First-principles data

| crystal | system | method | remark | result |
|---|---|---|---|---|
| an O vacancy with added NH near the interface of amorphous Al2O3 on amorphous InGaZn4O7 | 0.2 Å into the amorphous Al2O3 from interface 1 | HISS | one site in one model; a metastable level in HSE06; the passivant doesn't stay bonded at the defect; the same calculation in HSE06 missed its lab check | (+2/+1) charge transition level above the VBM of amorphous InGaZn4O7 1.48 eV; (+1/0) charge transition level above the VBM of amorphous InGaZn4O7 1.19 eV |
| O vacancy with added S near the amorphous HfO2/amorphous InGaZn4O7 interface | at a depth of 0.2 Å in amorphous HfO2 from interface 1 | HISS | one site in one model; includes a wider rearrangement of the stack; the same calculation in HSE06 missed its lab check | (+4/0) charge transition level above the VBM of amorphous InGaZn4O7 2.87 eV |